First-principles data

[DFT-r2SCAN] ScCuGa (Pnma, orthorhombic): N(EF) = 0.42 per eV per atom
[DFT-r2SCAN] Ti3NbPd2 (P4/mmm): N(EF) = 1.16 per eV per atom